Calculated properties

Compound  Space group  Theory  Volume per atom [A^3/atom]
MoTaTiB7  R-3m, #166  DFT-r2SCAN  8.7